Relaxed structures from a DFT study of the In vacancy at the P core of the 30° Shockley partial in InP (F-43m)

They can include metastable forms and reference structures, such as a clean host or a free molecule. Learned potentials proposed many of the starting structures, and made any amorphous part.

The defect in the dipole's cell (In287P288, charge -1), relaxed in r2SCAN:
575
Lattice="22.3452 -20.4671 0.9988 21.172 20.4671 -0.9253 0 0 16.707" pbc="T T T"
P 13.009 9.78 -0.419
In 15.433 10.622 -0.291
In 29.901 10.636 -0.328
P 15.47 13.192 -0.26
P 17.87 6.358 -0.248
P 25.132 6.367 -0.196
In 20.284 7.204 -0.202
In 27.534 7.217 -0.247
P 20.28 9.767 -0.212
P 27.506 9.768 -0.247
In 22.692 10.62 -0.201
P 22.708 13.179 -0.158
In 17.896 14.038 -0.177
In 25.116 14.038 -0.186
In 25.193 3.813 -0.134
P 17.973 16.6 -0.082
P 25.156 16.592 -0.097
In 20.403 17.468 -0.054
P 13.219 -0.535 0.059
In 27.985 -2.988 0.236
In 13.516 -3.028 0.328
P 32.979 -3.748 0.376
In 11.17 -6.584 0.509
In 32.951 -6.335 0.481
P 8.73 -7.3 0.644
P 11.213 -4.091 0.554
In 6.382 -2.994 0.765
In 35.422 -2.935 0.844
P 6.448 -0.436 0.884
In 4.111 0.464 0.995
P 42.957 -0.438 1.095
In 40.56 0.424 1.156
P 4.428 3.002 1.246
P 35.615 -0.396 1.263
In 6.896 3.817 1.294
P 6.933 6.38 1.414
In 35.927 3.893 1.519
P 35.972 6.438 1.563
In 9.381 7.18 1.58
In 11.798 10.658 1.649
P 11.864 2.893 1.686
P 33.523 3.121 1.693
P 14.231 6.361 1.736
In 31.141 7.282 1.713
P 31.13 9.822 1.743
P 9.947 -0.704 1.823
In 14.268 3.788 1.8
P 28.757 6.381 1.833
In 16.649 7.207 1.829
P 16.65 9.775 1.809
In 26.303 10.616 1.85
P 19.143 2.963 1.922
In 28.811 3.825 1.899
P 21.507 6.361 1.894
In 23.916 7.209 1.893
P 23.896 9.766 1.886
In 19.068 10.622 1.872
P 19.096 13.185 1.915
P 26.299 13.168 1.892
In 21.513 14.041 1.937
P 31.266 -0.456 1.988
P 26.417 2.964 1.955
In 21.556 3.802 1.954
P 21.578 16.601 2.032
In 23.995 17.47 2.011
P 16.827 -0.431 2.082
P 24.16 -0.447 2.098
In 19.248 0.408 2.083
In 26.556 0.411 2.074
In 21.947 -16.623 2.247
In 12.226 0.389 2.188
P 19.532 -17.485 2.294
P 22.011 -14.065 2.334
In 24.432 -13.216 2.336
In 21.989 -6.393 2.334
P 21.918 -3.84 2.252
In 17.071 -2.971 2.287
In 24.328 -2.998 2.262
In 33.51 0.655 2.329
In 17.205 -13.188 2.4
P 24.447 -10.656 2.368
P 17.201 -10.638 2.43
In 19.61 -9.792 2.376
In 26.871 -9.816 2.409
P 26.856 -7.253 2.379
P 19.579 -7.239 2.355
P 14.696 -3.865 2.431
P 29.229 -3.843 2.354
In 31.646 -2.96 2.396
P 31.731 -10.698 2.547
In 14.747 -6.41 2.46
In 29.277 -6.404 2.454
In 12.376 -9.827 2.582
P 12.356 -7.289 2.634
P 34.166 -7.225 2.595
In 9.972 -3.164 2.559
In 7.529 -6.452 2.742
In 36.601 -6.408 2.818
P 7.551 -3.911 2.816
P 36.665 -3.843 2.912
In 7.821 0.406 2.878
In 39.115 -3.013 3.014
P 2.992 -0.437 3.101
P 39.372 -0.461 3.233
In 0.602 0.432 3.156
In 36.985 0.377 3.336
P 8.131 2.922 3.388
P 37.102 2.959 3.567
In 10.6 3.711 3.716
P 10.582 6.303 3.709
In 34.777 7.269 3.672
In 32.377 3.984 3.812
P 32.347 6.508 3.804
In 13 7.195 3.809
P 13.006 9.778 3.758
In 29.926 10.648 3.847
P 15.51 2.96 3.939
P 17.877 6.367 3.934
In 27.548 7.23 3.924
P 27.523 9.783 3.928
In 15.43 10.624 3.888
P 15.461 13.194 3.918
P 22.799 2.964 4.05
P 30.035 2.964 3.969
In 17.928 3.805 4.005
In 25.2 3.814 4.035
P 25.144 6.371 3.978
In 20.292 7.212 3.977
P 20.282 9.774 3.963
In 22.695 10.627 3.976
P 22.715 13.188 4.018
In 17.887 14.034 4.005
In 25.126 14.049 3.992
In 30.119 0.387 4.118
P 17.954 16.596 4.109
P 25.192 16.609 4.079
In 20.379 17.461 4.13
P 27.733 -0.454 4.195
P 20.54 -0.437 4.161
In 15.653 0.411 4.206
In 22.941 0.411 4.17
P 23.139 -17.477 4.333
In 25.567 -16.618 4.336
In 20.703 -2.986 4.333
In 18.324 -16.626 4.393
P 25.636 -14.058 4.43
In 20.804 -13.209 4.428
P 23.206 -7.245 4.429
In 18.372 -6.389 4.446
P 18.306 -3.838 4.366
P 25.559 -3.849 4.369
In 27.974 -2.999 4.413
P 13.23 -0.442 4.409
P 18.393 -14.066 4.474
In 28.068 -13.219 4.49
P 20.814 -10.651 4.461
P 28.094 -10.651 4.509
In 16.005 -9.799 4.535
In 23.229 -9.802 4.452
P 15.975 -7.254 4.531
In 25.624 -6.406 4.454
P 32.992 -3.732 4.541
In 13.481 -2.986 4.501
P 13.605 -10.662 4.638
In 30.526 -9.808 4.614
P 30.534 -7.228 4.559
In 11.126 -6.38 4.706
In 32.954 -6.322 4.652
P 8.737 -7.271 4.82
P 11.076 -3.805 4.758
In 6.441 -3.008 4.94
In 35.461 -2.978 5.011
P 6.72 -0.448 5.055
In 33.596 0.648 5.138
In 4.29 0.426 5.158
P 42.898 -0.445 5.293
In 40.511 0.427 5.364
P 4.448 2.983 5.414
P 35.843 -0.474 5.471
In 6.896 3.811 5.468
P 6.935 6.378 5.58
In 35.959 3.9 5.673
P 35.983 6.444 5.747
In 9.373 7.196 5.769
In 11.797 10.664 5.826
P 11.832 2.885 5.913
P 33.573 3.098 5.869
P 14.225 6.352 5.926
In 31.14 7.291 5.912
P 31.133 9.83 5.929
In 14.266 3.779 6.009
In 28.81 3.829 6.034
P 28.757 6.386 6.008
In 16.648 7.205 6.012
P 16.649 9.772 5.985
In 19.069 10.619 6.05
In 26.31 10.622 6.023
P 19.182 2.973 6.107
P 26.416 2.967 6.13
In 21.587 3.817 6.132
P 21.521 6.374 6.07
In 23.929 7.219 6.064
P 23.903 9.775 6.06
P 19.099 13.181 6.089
P 26.305 13.174 6.071
In 21.515 14.041 6.112
P 31.475 -0.383 6.198
In 19.356 0.421 6.248
P 21.582 16.6 6.201
In 23.996 17.477 6.178
P 16.971 -0.441 6.252
P 24.148 -0.444 6.285
In 26.541 0.413 6.272
In 21.935 -16.617 6.426
P 21.92 -3.836 6.436
In 24.329 -2.995 6.442
P 19.52 -17.482 6.47
P 22.006 -14.059 6.511
In 24.424 -13.202 6.514
P 24.448 -10.642 6.543
P 19.581 -7.236 6.539
In 21.99 -6.391 6.514
P 29.256 -3.816 6.523
In 17.1 -2.989 6.452
In 17.216 -13.186 6.577
P 17.207 -10.636 6.62
In 19.615 -9.789 6.556
In 26.872 -9.801 6.588
P 26.865 -7.237 6.554
In 14.764 -6.408 6.622
In 29.288 -6.382 6.623
P 14.714 -3.861 6.559
In 31.676 -2.914 6.563
In 12.114 0.408 6.591
P 31.73 -10.688 6.723
In 12.38 -9.827 6.722
P 12.369 -7.287 6.734
P 34.164 -7.22 6.768
In 7.537 -6.449 6.928
In 36.601 -6.414 7.007
P 7.539 -3.906 7.031
In 9.943 -3.101 6.971
P 36.659 -3.85 7.115
In 39.102 -3 7.205
P 3.011 -0.428 7.217
In 0.621 0.435 7.289
In 7.696 0.446 7.275
P 39.331 -0.445 7.461
In 36.949 0.461 7.572
P 8.1 2.97 7.583
P 9.948 -0.626 7.778
P 37.112 3.01 7.755
In 34.768 7.291 7.845
P 10.574 6.322 7.888
P 13.008 9.788 7.933
In 10.586 3.732 7.96
In 32.366 3.903 7.954
P 32.361 6.452 7.977
In 12.996 7.207 7.996
In 29.913 10.65 8.026
P 15.551 2.972 8.118
P 30.004 3.003 8.143
P 17.892 6.385 8.112
In 27.543 7.226 8.1
P 20.287 9.782 8.142
P 27.517 9.779 8.105
In 15.436 10.622 8.069
P 15.474 13.189 8.096
In 30.194 0.46 8.235
P 22.806 2.968 8.233
In 17.956 3.828 8.181
In 25.205 3.821 8.212
P 25.141 6.376 8.156
In 20.306 7.223 8.154
In 22.7 10.629 8.153
P 22.71 13.186 8.196
In 17.9 14.036 8.181
In 25.118 14.041 8.17
P 17.979 16.597 8.277
P 25.148 16.595 8.258
In 20.407 17.467 8.308
P 20.543 -0.431 8.373
P 27.802 -0.434 8.357
In 15.857 0.434 8.362
In 22.938 0.414 8.363
P 23.144 -17.475 8.5
In 25.572 -16.615 8.501
P 25.574 -3.835 8.546
In 20.698 -2.982 8.515
P 13.522 -0.469 8.513
In 18.348 -16.614 8.579
P 25.635 -14.056 8.596
In 20.812 -13.202 8.61
P 20.823 -10.644 8.64
In 23.238 -9.795 8.633
P 23.216 -7.237 8.608
In 18.364 -6.385 8.629
In 25.634 -6.394 8.631
P 18.299 -3.834 8.555
In 27.993 -2.985 8.582
P 18.402 -14.057 8.655
In 28.068 -13.223 8.663
P 28.093 -10.653 8.682
In 15.99 -9.786 8.714
P 15.958 -7.236 8.719
P 30.528 -7.22 8.733
P 32.973 -3.741 8.72
In 13.567 -3.017 8.677
P 13.579 -10.627 8.82
In 30.519 -9.797 8.787
In 32.951 -6.331 8.829
In 11.188 -6.55 8.87
P 11.242 -4.041 8.903
P 8.748 -7.281 8.996
In 6.37 -2.995 9.128
In 35.42 -2.966 9.189
P 6.422 -0.437 9.283
In 4.089 0.47 9.371
P 42.979 -0.441 9.472
In 40.589 0.425 9.525
P 35.662 -0.418 9.62
P 4.419 3.008 9.598
In 6.883 3.83 9.672
P 6.926 6.395 9.764
In 35.966 3.91 9.866
P 35.979 6.449 9.916
In 9.364 7.222 9.945
P 10.028 -0.618 10.021
In 11.799 10.668 10.004
P 11.884 2.909 10.072
P 33.548 3.153 10.073
P 14.241 6.38 10.098
In 31.142 7.3 10.063
P 31.135 9.84 10.1
In 14.286 3.808 10.182
In 28.803 3.842 10.238
P 21.523 6.379 10.249
P 28.759 6.397 10.187
In 16.659 7.22 10.192
In 23.93 7.227 10.245
P 16.658 9.785 10.167
P 23.909 9.783 10.239
In 19.076 10.629 10.23
In 26.316 10.635 10.201
P 26.32 13.189 10.243
P 19.179 2.979 10.292
P 26.416 2.972 10.309
In 21.582 3.823 10.311
P 19.104 13.191 10.272
In 21.521 14.045 10.296
P 31.305 -0.448 10.4
In 26.561 0.419 10.424
P 21.591 16.604 10.392
In 24.009 17.475 10.377
P 16.964 -0.423 10.503
P 24.167 -0.44 10.459
In 19.344 0.428 10.466
In 33.548 0.674 10.505
P 19.542 -17.482 10.65
In 21.954 -16.618 10.605
P 21.924 -3.833 10.613
In 17.091 -2.97 10.644
In 24.334 -2.992 10.618
In 12.332 0.394 10.604
P 22.014 -14.059 10.69
In 24.435 -13.21 10.696
P 24.45 -10.649 10.723
In 19.616 -9.786 10.731
P 19.584 -7.234 10.714
P 26.859 -7.243 10.733
In 21.993 -6.388 10.69
P 29.237 -3.831 10.707
In 17.216 -13.182 10.753
P 17.207 -10.633 10.789
In 26.874 -9.808 10.766
In 14.753 -6.375 10.819
In 29.282 -6.397 10.806
P 14.706 -3.831 10.798
In 31.664 -2.978 10.762
P 31.725 -10.666 10.894
In 12.378 -9.796 10.938
P 34.168 -7.217 10.944
In 9.994 -3.067 10.895
P 12.361 -7.253 10.998
In 7.55 -6.422 11.095
In 36.606 -6.413 11.173
P 7.585 -3.877 11.16
In 7.889 0.45 11.2
P 36.669 -3.846 11.263
In 39.12 -3.018 11.37
P 3.013 -0.434 11.489
In 0.622 0.434 11.531
P 39.376 -0.463 11.593
In 37.009 0.408 11.68
P 8.182 2.961 11.719
P 37.121 2.976 11.921
P 10.58 6.353 12.037
In 34.779 7.28 12.022
P 13.012 9.797 12.11
In 10.677 3.765 12.165
In 32.341 4.004 12.163
P 32.346 6.522 12.155
In 12.999 7.216 12.171
In 15.435 10.633 12.247
In 29.931 10.681 12.2
P 15.515 2.966 12.295
P 30.01 2.987 12.324
P 17.886 6.374 12.29
P 25.147 6.383 12.332
In 20.297 7.22 12.332
In 27.547 7.249 12.277
P 20.292 9.782 12.319
P 27.53 9.803 12.282
In 22.704 10.637 12.331
P 15.466 13.202 12.275
In 25.145 14.063 12.347
P 22.802 2.971 12.41
In 17.915 3.809 12.36
In 25.197 3.827 12.389
P 22.732 13.197 12.373
In 17.893 14.037 12.362
P 25.23 16.623 12.434
In 15.574 0.39 12.515
In 22.949 0.418 12.538
In 30.089 0.423 12.482
P 17.96 16.598 12.465
In 20.387 17.461 12.487
P 27.723 -0.453 12.551
P 20.56 -0.434 12.558
P 23.144 -17.474 12.691
In 18.35 -16.617 12.75
In 25.572 -16.618 12.698
P 18.304 -3.834 12.735
P 25.562 -3.845 12.727
In 20.7 -2.985 12.695
P 18.398 -14.059 12.83
P 25.64 -14.057 12.787
In 20.81 -13.204 12.785
P 20.818 -10.646 12.818
In 23.234 -9.799 12.809
P 23.209 -7.241 12.786
In 18.371 -6.382 12.804
In 25.627 -6.403 12.811
In 27.979 -3 12.771
In 13.491 -2.794 12.837
In 28.073 -13.218 12.855
P 28.095 -10.65 12.865
In 16.004 -9.785 12.888
P 15.972 -7.241 12.886
P 30.531 -7.224 12.915
P 32.988 -3.75 12.905
P 13.176 -0.286 12.893
P 13.605 -10.652 12.987
In 30.524 -9.804 12.975
In 32.955 -6.341 13.01
In 11.129 -6.293 13.06
P 11.095 -3.714 13.104
P 8.753 -7.238 13.174
In 6.487 -2.978 13.299
In 35.449 -3 13.354
P 6.828 -0.426 13.414
In 4.371 0.424 13.524
P 42.895 -0.445 13.652
In 40.51 0.431 13.724
In 33.547 0.668 13.665
P 35.79 -0.465 13.767
P 4.467 2.984 13.765
In 6.922 3.793 13.808
P 6.951 6.369 13.932
In 35.973 3.908 14.024
P 35.979 6.448 14.098
In 9.391 7.195 14.125
P 11.801 2.646 14.155
P 33.562 3.131 14.207
In 11.8 10.663 14.182
In 14.101 3.726 14.305
P 14.217 6.328 14.265
In 31.132 7.305 14.263
P 16.649 9.766 14.339
P 31.129 9.841 14.278
In 28.786 3.846 14.398
P 21.518 6.371 14.425
P 28.75 6.398 14.36
In 16.627 7.192 14.36
In 23.925 7.221 14.421
P 23.907 9.779 14.415
In 19.067 10.616 14.404
In 26.314 10.635 14.379
P 19.104 13.181 14.443
P 26.323 13.19 14.426
P 31.423 -0.408 14.544
P 19.164 2.969 14.461
P 26.401 2.969 14.483
In 21.569 3.812 14.489
In 21.52 14.041 14.465
In 24.012 17.477 14.526
P 16.908 -0.437 14.596
P 24.134 -0.448 14.649
In 19.295 0.415 14.614
In 26.517 0.416 14.627
P 21.595 16.601 14.554
P 19.526 -17.48 14.831
In 21.942 -16.616 14.786
P 21.916 -3.84 14.796
In 17.059 -2.978 14.807
In 24.325 -2.998 14.8
P 22.009 -14.058 14.867
In 17.214 -13.182 14.931
In 24.429 -13.204 14.871
P 24.45 -10.644 14.899
In 19.613 -9.787 14.911
In 26.876 -9.804 14.946
P 19.577 -7.235 14.897
P 26.866 -7.24 14.91
In 21.987 -6.393 14.871
P 14.671 -3.835 14.894
P 29.254 -3.819 14.884
In 31.68 -2.947 14.936
P 17.204 -10.634 14.971
In 14.749 -6.373 14.966
In 29.289 -6.388 14.986
P 31.732 -10.685 15.079
In 12.376 -9.812 15.066
P 12.36 -7.274 15.072
P 34.166 -7.222 15.128
In 7.555 -6.413 15.282
In 9.996 -2.98 15.35
In 36.599 -6.404 15.36
P 7.592 -3.868 15.39
P 36.649 -3.836 15.467
In 39.096 -2.999 15.554
P 3.029 -0.428 15.553
In 0.635 0.435 15.636
In 7.882 0.43 15.651
P 39.285 -0.44 15.794
In 36.896 0.463 15.932
P 8.124 2.972 15.926
P 37.097 3.011 16.111
In 10.652 3.663 16.132
P 10.586 6.283 16.233
In 34.763 7.287 16.202
P 10.171 -0.567 16.325
In 32.345 3.908 16.327
P 32.353 6.455 16.318
In 12.991 7.194 16.324
P 15.471 2.952 16.421
P 29.986 3.001 16.485
In 17.885 3.791 16.517
In 15.589 0.392 16.615
In 30.149 0.458 16.596
P 22.792 2.96 16.588
P 20.506 -0.438 16.728
P 27.768 -0.441 16.697
In 22.907 0.407 16.723
P 23.154 -17.476 16.856
In 18.338 -16.616 16.933
In 25.586 -16.621 16.852
P 18.277 -3.833 16.906
P 25.57 -3.843 16.9
In 20.679 -2.987 16.868
P 18.396 -14.059 17.009
P 25.643 -14.061 16.95
In 20.807 -13.205 16.963
In 28.081 -13.236 17.011
P 28.097 -10.663 17.039
P 20.82 -10.648 16.993
In 23.235 -9.801 16.986
P 23.213 -7.243 16.961
In 18.353 -6.383 16.982
In 25.63 -6.401 16.986
In 15.984 -9.784 17.063
In 30.525 -9.811 17.148
P 15.947 -7.235 17.057
P 30.53 -7.231 17.094
P 13.574 -10.631 17.162
